Calculated properties

* monoclinic BiB3O6 (bismuth triborate) (space group C2): HSE06 calculated lowest direct bandgap 5.83 eV
* trigonal Cs2HfF6 (cesium hexafluorohafnate) (space group P-3m1): PBE0 calculated lowest direct bandgap 10.15 eV, mass density 5.02 g/cm³, decomposition energy ΔE_d (compound minus competing phases) -43 meV per atom